rev-vdW-DF2 run on surface reaction Ta(CH₃)₃Cl₂(ads) + H(ads) → Ta(CH₃)₂Cl₂(ads) + CH₄(ads) on N-terminated ε-TaN(10-11) (remark: this method puts whole depositions too far uphill) finished: reaction energy (each species adsorbed separately) = -0.30 eV
PBEsol on rescaled r2SCAN geometries run on titanium(IV) carbide (Fm-3m) finished: energy of formation = -0.9 eV/atom; vs experiment: formation enthalpy -184.1 kJ/mol (298.15 K, oxygen bomb calorimetry)
RPBE//r2SCAN+rVV10 run on AlF₃ in the amorphous phase, reaction Al* + 3 F* + 3 Zn(C2H5)2(g) → Al vacancy + Al(C2H5)3(g) + 3 ZnF(C2H5)(g) at a top Al atom (originally bonded to 5 F), 1.39 nm² cell (remark: r2SCAN+rVV10 missed its lab check on which materials etch; one site of one small amorphous model) finished: overall reaction energy per atom removed = 4.58 eV
RPA@PBEsol//r2SCAN+rVV10 run on structurally rearranged fluorine-bearing amorphous SiO₂ that has adsorbed 0.7 HF molecules per square nanometer, reaction HF(g) → HF(surface, split or whole), 1.45 nm² cell (remark: not checked against measurements; a rebuilt layer, which a real surface needn't reach; one patch of a glass that a learned potential made) finished: mean reaction energy (from zero up to this coverage) = -0.97 eV
HSE06 hybrid DFT run on a Si dangling bond (backed by three Si) near the interface of HfO2/SiO2 on Si(001), 0.6 Å into the Si from interface 1, the upper (001) face of Si against SiO2 (remark: one site in one model) finished: net spin moment (charge state 0) = 1 μB, length of the Si atom's shortest bond, to Si (charge state 0) = 2.348 Å, intrinsic atomic orbital (IAO) charge of the Si atom (charge state 0) = -0.04 e, largest Hirshfeld spin of one atom, on Si (charge state 0) = 0.59 μB
rev-vdW-DF2 run on *SiBr₂I → *SiBrI + *Br on Mo₅Si₃(110) (Si-terminated) (remark: not checked against measurements) finished: reaction energy (each species adsorbed separately) = -0.87 eV
HSE06 hybrid DFT run on alpha-Al2O3 (R-3c), Be migration by the vacancy mechanism, path: the lowest for long-range travel within one plane, on Al's site, paired with a vacancy of Al, charge -4 (remark: the pair may not be bound; not checked against measurements) finished: migration barrier = 2.08 eV
DD-r2SCAN run on zinc-blende gallium monoarsenide, Ti incorporated on the Ga sublattice (TiGa), net spin 0 μB at charge +1 and 1 μB at charge 0 (remark: such values missed their lab check) finished: emission width at 0 K (electron capture at charge +1) = 0.12 eV, emission width at 0 K (hole capture at charge 0) = 0.12 eV
HSE06 hybrid DFT run on wurtzite Zn0.67Mg0.33O with Li on 4.17% of the cation sites and compensating vacancies on 2.08% of the O sites, stress-free, one quasi-random Zn30Mg16Li2O47 cell (remark: not checked against measurements) finished: lattice constant a = 3.263 Å, lattice constant c = 5.174 Å
r2SCAN meta-GGA run on amorphous indium gallium zinc oxide with an atomic ratio of In:Ga:Zn = 1:1:4, Zn atom (neighbours O at 2.02, 2.03, 2.03 and 2.07 Å; nearest metal Zn at 2.88 Å; 1.96 Å from the defect) at an O vacancy (charge +1; the missing O was bonded to 1 Ga and 2 Zn; nearest metals Ga at 1.8 Å, Zn at 2.0 Å, Zn at 2.3 Å, Zn at 3.1 Å and Zn at 3.1 Å) (remark: a learned potential made the glass; this form is never the stable one in HSE06) finished: net s spin on the atom (in its PAW sphere) = 0.005 electrons, net p spin on the atom (in its PAW sphere) = 0.009 electrons, net d spin on the atom (in its PAW sphere) = 0.014 electrons
HSE06 ΔSCF on r2SCAN geometries run on rutile tin(IV) oxide (P4₂/mnm), Ga incorporated on the Sn sublattice complexed with Sb incorporated on the Sn sublattice (GaSn–SbSn), charge 0, atom: O with 1 Sb at 1.98 Å, 1 Ga at 2.08 Å and 1 Sn at 2.08 Å, 2.0 Å from the defect (remark: such values missed their lab check) finished: core-level O 1s binding-energy shift (relative to the perfect crystal) = 0.05 eV
r2SCAN meta-GGA run on 4H-carborundum, B incorporated on the C sublattice complexed with the O interstitial (B_C–Oᵢ), in its lowest form at each charge (remark: not checked against measurements) finished: relaxation volume (charge +1, Fermi level at the valence band top) = 12.5 Å³, relaxation volume (charge +1, Fermi level at the conduction band bottom) = 12.8 Å³, slope of the formation energy with tensile biaxial strain in the (001) plane (charge +1, Fermi level at the valence band top) = -414 meV/%, slope of the formation energy with tensile strain under uniaxial stress along [100] (charge +1, Fermi level at the valence band top, minimum over orientations) = -187 meV/%, slope of the formation energy with tensile strain under uniaxial stress along [100] (charge +1, Fermi level at the valence band top, maximum over orientations) = -123 meV/%
DFT (PBEsol) run on PRhZr (Pnma), r2SCAN structure, axes b < a < c finished: product ρλ of resistivity and mean free path (constant mean free path, along a) = 139 ×10⁻¹⁶ Ω m², product ρλ of resistivity and mean free path (constant mean free path, along b) = 131 ×10⁻¹⁶ Ω m², product ρλ of resistivity and mean free path (constant mean free path, along c) = 122 ×10⁻¹⁶ Ω m², product ρλ of resistivity and mean free path (constant mean free path, from the conductivity's mean over directions) = 130 ×10⁻¹⁶ Ω m²
RPBE//r2SCAN+rVV10 run on bare Mo(110), reaction BuCCH → C6H9* + H* (by C-H scission; BuCCH = 1-hexyne), 1.12 nm² cell (remark: r2SCAN+rVV10 missed its lab check on barriers) finished: activation barrier (from the adsorbed state) = 1.06 eV, transition-state energy (relative to the separated reactants) = -1.78 eV
r2SCAN meta-GGA run on amorphous In-Ga-Zn oxide (In:Ga:Zn = 1:1:2), Zn atom (bonded to 4 O; to 5 O without the defect; 2.99 Å from the defect) at interstitial H (charge -1; as H on metal; nearest metals In at 1.8 Å, In at 2.0 Å, In at 2.9 Å, Zn at 3.0 Å and Zn at 3.0 Å) (remark: not checked against measurements; a learned potential made the glass; usually not the lowest form at this charge; includes a lasting rearrangement of the glass; without the cell's charged background, about 0.2 eV higher per unit of positive charge; with the core hole its sign may differ) finished: initial-state Zn 1s binding-energy shift (relative to its element's mean in the defect-free film) = -0.16 eV, initial-state Zn 1s binding-energy shift (relative to the same atom without the defect) = 0.02 eV
r2SCAN with semicore states run on amorphous oxide of Ga and Zn in the atomic ratio 1:2, Zn atom (bonded to 4 O at 1.92 to 2.02 Å) (the lower in coupling of 2 such), defect-free, quenched sample 1 (remark: such values missed their lab check; a learned potential made the glass) finished: quadrupole coupling C_Q of ⁶⁷Zn = -14.3 MHz
rev-vdW-DF2 run on surface reaction CH₃CH(CH₃)NCHCNCH(CH₃)CH₃_ads → CH₃CH(CH₃)NCCHNC(CH₃)CH₃_ads + H_ads on CoSi(100), Co/Si termination finished: C-H distance in the transition state (breaking bond) = 1.72 Å, magnitude of the transition state's imaginary frequency (rigid slab) = 525 cm-1, net Bader charge on the adsorbate in the transition state = -1.55 e, zero-point correction to the forward barrier = -0.14 eV
r2SCAN meta-GGA run on InGaZnO4 (P2/m), Al on Ga's site next to a vacancy of O, Ga and Zn ordered in rows, charge +2, C1 symmetry, atom: the defect's Al, with 4 O as neighbours (remark: the structure may be metastable in r2SCAN) finished: on-site force constant (stiffest axis, with all other atoms held) = 31.9 eV/Å², on-site force constant (middle axis, with all other atoms held) = 29.8 eV/Å², on-site force constant (softest axis, with all other atoms held) = 22.0 eV/Å²
B3LYP-D4/C-PCM with 12 explicit outer waters run on [CrO₄]2- in aqueous media, tetrahedral, singlet finished: mean bond length from Cr to oxo = 1.641 Å, mean number of hydrogen bonds donated to the outer waters = 0.0, mean number of hydrogen bonds accepted from the outer waters = 8.3
ωB97M-V//ωB97X-D3(BJ) run on dissociative electron ionisation of an isolated CoI₂ molecule giving neutral CoI, I⁺ and 2 outgoing electrons (remark: not checked against measurements; includes a large, rough spin-orbit shift) finished: thermochemical threshold energy at 0 K = 13.07 eV
HSE06 hybrid DFT run on ordered Hf₀.₅Zr₀.₅O₂ (Pc), interstitial As (Asᵢ) diffusion, an ordered alloy, path: the lowest for long-range travel along one line, charge -1 (remark: a rival form or path lies close; not checked against measurements) finished: lowest principal value of the saddle's elastic dipole less the ground state's orientation average (positive if it expands the crystal) = -18.0 eV, middle principal value of the saddle's elastic dipole less the ground state's orientation average (positive if it expands the crystal) = -1.1 eV, highest principal value of the saddle's elastic dipole less the ground state's orientation average (positive if it expands the crystal) = 8.4 eV
PBEsol ΔSCF on r2SCAN+rVV10 geometries run on (2×1)-reconstructed Si(100) surface with one Si–OH and one Si–H per dimer, all Si–OH on the same side of the row, surface O atom (bonded to Si, and to Zr of the adsorbate; 0.1 Å above the adsorbate-free surface's top heavy atom) beside reacted ZrCp(NMe2)3 (turned into C11H24N3Zr (with H from the slab, on O)), coverage 0.85 per nm² (remark: its lab check passed, but had no case like this; other products may be lower) finished: core-level O 1s binding energy (from the vacuum level of the adsorbate-free surface, calibrated to one measured line) = 534.81 eV
DFT (PBEsol) run on adsorbed vanadium atom on the Si/V-terminated (0001) facet of VSi₂ in the C40 structure, ideal cut (remark: the same calculation in r2SCAN missed its lab check on pure metals' adatoms; its lowest form is V on Si's site plus Si adatom; a lower path may exist; uses lower magnetic states in which it wasn't relaxed; this ideal face wouldn't be stable in equilibrium; the path runs obliquely to this direction) finished: migration barrier counted from the lowest metastable state on its path (along the faster of two perpendicular surface axes) = 1.60 eV, saddle-point energy relative to the unreconstructed defect (along the faster of two perpendicular surface axes) = 0.71 eV
RPBE run on Re2Al (I4/mmm), off-center C on Al's site (remark: not checked against measurements) finished: formation energy relative to that of C's most stable site (extreme Re-rich limit, where a native defect costs no energy) = 0.39 eV, formation energy relative to that of C's most stable site (extreme Al-rich limit, where a native defect costs no energy) = 2.13 eV, formation energy relative to that of C's most stable site (chemical potentials midway between their two extremes) = 1.26 eV
ωB97M-V//ωB97X-D3(BJ) run on Cl loss from IrCl₂(OH)⁺ to give IrCl(OH)⁺ in the gas phase (remark: not checked against measurements; includes a large, rough spin-orbit shift; a ground state's spin is unsure; spin-contaminated) finished: dissociation energy at 0 K = 2.88 eV
PBEsol on rescaled r2SCAN geometries (VASP) run on germanium (P6₃/mmc), substitutional P on the Ge site at the I3 (T2) (0001) stacking fault, charge +1, relative to its site in the bulk (remark: not checked against measurements) finished: site energy (1.2 Å from the fault's middle, in hexagonal stacking) = 0.005 eV, site energy (2.1 Å from the fault's middle, in cubic stacking) = 0.006 eV
ωB97X-D3(BJ) run on the transition state of the gas-phase oxidative addition Ru(CH2CHCH2)2 + SiH2Cl2 → RuH(CH2CHCH2)2(SiHCl2), singlet path, step 2 of 2 finished: Si-H distance (bond that the reaction breaks) = 1.99 Å, Si-H Mayer bond order (bond that the reaction breaks) = 0.32, Ru-Si distance (bond that the reaction forms) = 2.28 Å, Ru-Si Mayer bond order (bond that the reaction forms) = 0.80, Ru-H distance (bond that the reaction forms) = 1.60 Å, Ru-H Mayer bond order (bond that the reaction forms) = 0.63
LDA on rescaled PBEsol geometries run on moly disilicide, surface step with line direction [001] on the (110) plane, C11b structure, unreconstructed, one layer high, from the vicinal (210) surface with terraces 6.8 Å wide (remark: the same calculation in r2SCAN+rVV10 missed its lab check) finished: step formation energy per period = 1371 meV, step formation energy per length = 176.0 meV/Å
HSE06 hybrid DFT run on hexagonal lanthanum(III) oxide (P-3m1), missing La atom complexed with the H interstitial (V_La–Hᵢ), in its lowest form at each charge (remark: not checked against measurements) finished: change in formation energy at a hydrostatic volume change of -1.5% (charge -2, Fermi level at the valence band top) = 65 meV, change in formation energy at a hydrostatic volume change of +1.5% (charge -2, Fermi level at the valence band top) = -89 meV, change in formation energy at -2% biaxial strain in the (001) plane (charge -2, Fermi level at the valence band top) = -24 meV, change in formation energy at +2% biaxial strain in the (001) plane (charge -2, Fermi level at the valence band top) = -367 meV, change in formation energy at -1% strain under uniaxial stress along [100] in the most favourable orientation (charge -2, Fermi level at the valence band top) = -79 meV, change in formation energy at +1% strain under uniaxial stress along [100] in the most favourable orientation (charge -2, Fermi level at the valence band top) = -60 meV
rev-vdW-DF2 run on interstitial C atom beneath the C54-TiSi₂(111) surface with Si termination, axes a < b < c, 1.5 C atoms/nm², most stable site up to 2.15 Å deep (remark: the clean surface is partly reconstructed; a host atom moved far off its site) finished: height of C above the clean surface's top atoms = -0.68 Å, distance from C to the nearest Si = 1.82 Å, distance from C to the nearest Ti = 2.03 Å, Bader charge of C = -1.74 e
r2SCAN molecular dynamics run on bare Pt(111), one impact of a neutral 4 eV Xe atom, incident at 45° from the normal, on a line that passes 1.08 Å from Pt at the top and 1.87 Å from Pt at the top, slab at 0 K, depths below the host's highest atom, negative above it (remark: one trajectory, not a mean) finished: gain in potential energy (at 161.1 fs) = 1.58 eV, gain in potential energy (at 173.1 fs) = 1.51 eV, gain in potential energy (at 245.1 fs) = 0.95 eV, gain in potential energy (at 281.1 fs) = 0.95 eV, gain in potential energy (at 317.1 fs) = 0.74 eV, gain in potential energy (at 389.1 fs) = 0.43 eV
PBE0-D3(BJ)//ωB97X-D3(BJ) run on the gas-phase ion-pair formation e⁻ + RuHF → RuH⁺ + F⁻ + e⁻ (remark: not checked against measurements; a ground state's spin is unsure) finished: thermochemical threshold energy at 0 K = 9.35 eV